DFT results

H in place of one Rh atom 3.3 Å below the Si-terminated MnP-type RhSi(011) surface, axes b < a < c, H sits at the side of the vacancy, whose formation is included by rev-vdW-DF2 -> H z-coordinate relative to the top atoms of the clean slab (positive towards vacuum) -3.54 Å, off-site displacement of H 1.27 Å, distance from the hydrogen atom to its nearest rhodium neighbor 1.69 Å, distance from the hydrogen atom to its nearest silicon neighbor 1.76 Å, Bader effective charge of H -0.31 e, maximum atomic displacement d_max in the host 0.32 Å
H substituting for one Rh atom at a depth of 3.7 Å in Rh(100), H at the side of the vacancy, vacancy formation included by rev-vdW-DF2 -> H z-coordinate relative to the top atoms of the clean slab (positive towards vacuum) -4.45 Å, off-site displacement of H 1.24 Å, distance from the hydrogen atom to its nearest rhodium neighbor 1.83 Å, Bader effective charge of H -0.07 e, maximum atomic displacement d_max in the host 0.07 Å
H in place of one Si atom 3.3 Å below the Ni/Si-terminated NiSi(010) surface, axes b < a < c, H sits at the side of the vacancy, whose formation is included by rev-vdW-DF2 -> H z-coordinate relative to the top atoms of the clean slab (positive towards vacuum) -3.39 Å, off-site displacement of H 0.95 Å, distance from the hydrogen atom to its nearest nickel neighbor 1.65 Å, Bader effective charge of H -0.20 e, maximum atomic displacement d_max in the host 0.19 Å